Computed values

PBEsol on HSE06 geometries gives the (H_i–V_P) defect complex in indium monophosphide (charge +1, spin 1/2, about Cs symmetry, nucleus: P with 4 In at 2.56 Å, 6.54 Å from the atom with the most spin) (remark: this charge is never the stable one; the isotropic part lacks core polarization; in a test radical the isotropic part was over 25% off the all-electron value) an isotropic ³¹P hyperfine coupling a of 34.8 MHz and an axial ³¹P hyperfine coupling b (A∥ = a + 2b) of 4.59 MHz. RPBE on r2SCAN geometries predicts that Al on Si's site in Mo3Si in Pm-3n (remark: not checked against measurements) has a solution energy (against bulk Al and bulk Si) of 0.24 eV. r2SCAN molecular dynamics gives the recoil ejection of InF from the surface of initially clean amorphous InGaZnO4 in which O is replaced by 2 F, 7.7 per square nanometre (kick along the outward normal to the group InF as a whole with ligands that it shared with its neighbours, which has 2 In-O, 3 In-F and 1 F-Zn bonds to the surface and whose In lies 1.78 Å below the highest atom, 1.16 nm² cell at 0 K, one trajectory after a recoil of 9.486 eV) (remark: may be off, as the trajectory didn't conserve energy well; a learned potential made the glass) a gain in potential energy (at 157.57 fs) of 6.63 eV, a gain in potential energy (at 214.37 fs) of 6.72 eV and a gain in potential energy (at 289.99 fs) of 7.30 eV. DFT-HSE06 predicts that an N vacancy near the interface of SiO2 on GaN(1-100) (1.7 Å into the GaN from interface 1, at a site bonded to 4 Ga) (remark: one site in one model; a metastable level; includes a wider rearrangement of the stack; this method missed its lab check; includes rebonding) has a vertical level above valence band of GaN (charge 0 to -1) of 3.75 eV, a relaxation energy after the vertical transition (charge 0 to -1) of 0.77 eV, a vertical level above valence band of GaN (charge -1 to 0) of 1.81 eV, a relaxation energy after the vertical transition (charge -1 to 0) of 1.17 eV and a mass-weighted displacement ΔQ between the charge states (0/-1) of 12.2 amu^½ Å. optB88-vdW//rev-vdW-DF2 gives SiI3CH3(ads) → CH3(ads) + SiI3(ads) on Mo/Si-terminated t-MoSi2(110) (remark: not checked against measurements) a reaction energy (each species adsorbed separately) of 0.40 eV. DFT-HSE06 gives a Ga dangling bond (backed by three N) with added SH near the interface of HfO2 on GaN(0001) (0.7 Å into the GaN from its (0001) gallium-face interface with HfO2 (interface 1)) (remark: one site in one model; its depth differs with its charge) a net spin moment (charge state +1) of 1 μB and a largest Hirshfeld spin of one atom, on S (charge state +1) of 0.51 μB. DFT-r2SCAN gives interstitial F in WC in P-6m2 (most stable site, F next to 3 W and 6 C) a Bader charge of F of -0.72 e and a Bader volume of F of 6.2 Å³. HSE06 on r2SCAN geometries predicts that an In atom (bonded to 4 O; to 6 O without the defect; 2.72 Å from the defect) at an O vacancy (charge +2; the missing O was bonded to 4 In; nearest metals In at 2.3 Å, In at 2.5 Å, In at 2.7 Å, In at 2.8 Å and Zn at 3.1 Å) in amorphous In-Zn oxide (In:Zn = 1:1) (remark: such values missed their lab check, which had only other elements; a learned potential made the glass; includes a lasting rearrangement of the glass) has a quadrupole coupling C_Q of ¹¹⁵In of 303 MHz. LC-ωPBE-D3(BJ)/SMD//B3LYP-D4 gives the aqueous cleavage of the Si-H bond of SiH-H on an edge of a ten-atom cage cut from silicon and capped with H, as on a (100) face (a cluster model of silicon) by water (helped by NH3) (extra explicit waters: 3, etchant: 1 M, mechanism: associative) (remark: this method missed its lab check) a Gibbs energy of the reactant complex relative to the separated reactants (25 °C) of 25.1 kJ/mol, a Gibbs energy of the first transition state relative to the separated reactants (Si-O forms and H transfer, 25 °C) of 77.0 kJ/mol, a Gibbs energy of the intermediate relative to the separated reactants (adduct, 25 °C) of 65.1 kJ/mol, a Gibbs energy of the second transition state relative to the separated reactants (Si-H breaks and H transfer, 25 °C) of 91.1 kJ/mol and a Gibbs energy of the product complex relative to the separated reactants (25 °C) of -24.6 kJ/mol. DFT-r2SCAN gives an O atom (bonded to 3 Ga; 2.47 Å from the defect) at an O vacancy with one H 2.1 Å away (charge -1; as H on metal; the missing O was bonded to 3 Ga; the metals nearest to the vacant site are Ga at 1.5 Å, Ga at 1.7 Å, Ga at 2.5 Å, Ga at 3.5 Å and Zn at 3.5 Å) in a-Ga-Zn-O (cation ratio Ga:Zn = 5:1) (remark: not checked against measurements; a learned potential made the glass; metals trap two of the electrons; without the cell's charged background, about 0.2 eV higher per unit of positive charge; with the core hole its sign may differ) an initial-state O 1s binding-energy shift (relative to its element's mean in the defect-free film) of -0.85 eV and an initial-state O 1s binding-energy shift (relative to the same atom without the defect) of -0.42 eV. ωB97M-V//ωB97X-D3(BJ) predicts that gaseous WCl5(py)⁺ (cation of: pentachloro(pyridine)tungsten) has a ground-state spin multiplicity of 1. HSE06-D3(BJ)//r2SCAN+rVV10 predicts that the reaction OH* + HCOOH → O2CH* + H2O (surface group's replacement) on hydroxylated β-Ga2O3(010), with 5.8 terminal OH and 5.8 bridging OH per nm² (1.37 nm² cell) (remark: not checked against measurements; no saddle was found; the barrier from the intact adsorbed state is unknown) has an overall barrier (largest rise from any state to a later one, desorption included) of 0.69 eV.